r2SCAN predicts that In substituting for Sn in alpha-PbO2-type SnO2 (space group Pbcn) (1 in 8) has a net spin moment of the cell of 1 μB and a largest spin moment on one atom of 0.139 μB.
LDA predicts that a phosphorus atom occupying a sulfur lattice site in B1 lead sulfide (1 of 16 replaced) (remark: doubtful: it includes the strain energy of another functional's geometry) has a substitution energy of 1.78 eV.
r2SCAN predicts that a palladium atom occupying a nickel lattice site (site 2 of 3) in Co3Pt2Ni3 (space group Pmmm) (Pd doping level: 16.7%) has a density of states within about 0.4 eV of the Fermi level of 0.827 states/eV per atom, a spin polarisation near the Fermi level of -67.94 %, a net spin moment of the cell of 17.98 μB and a largest spin moment on one atom of 2.124 μB.
PBE predicts that a (010) film of TaNb (about 14 Å thick ({110} on the underlying cubic axes), with V for the outermost Nb) has a work function of 4.58 eV.
PBE0@PBE gives wurtzite zinc oxide a computed smallest direct gap of 3.185 eV. In experiments on it, the band gap is 3.37 eV (wurtzite).
PBEsol predicts that the (010) face of tantalum pentoxide (Ta2O5) (space group Cmmm) (13.0 Å thick layer) has a surface energy of 0.75 J/m².
PBEsol gives the (100) surface of AgCuSn (space group I4/mmm) (6.2 Å film) (remark: doubtful: the cells may differ in a second way, such as a distortion that only some of them made, so their differences needn't come from the stated change) a mean distance to the nearest neighbour of 2.636 Å, a distance between the film's outermost nuclei of 4.136 Å and a shortest distance between two atoms of 2.604 Å.
PBEsol0 predicts that a lithium atom occupying a magnesium lattice site (site 3 of 5) in ordered Mg0.875Zn0.125O (space group P2/m) (Li doping level: 14.3%) (remark: doubtful: the step to a band edge, which was taken from another method's bands, may not hold here) has a computed gap between filled and empty levels of 0.000 eV.
PBE gives the (111) surface of diamond cubic Si (space group Fd-3m) (18.9 Å film, hydrogen-capped) a computed smallest direct gap of 1.565 eV. When bulk Si (diamond, Fd-3m) is measured, the smallest direct gap is 3.4 eV (approximate).
HSE06 predicts that Cs4WSeO6 (space group P3) has a computed band gap of 3.70 eV.
HSE06 predicts that indium nitride (InN) (space group F-43m) has a computed band gap of 0.40 eV. Measurements on it find a band gap of 0.61 eV (zincblende, direct).
rev-vdW-DF2 predicts that an atomically thin sheet of HfSnS4 (space group P2/m) (2-layer stack) has an ionization potential of 6.72 eV.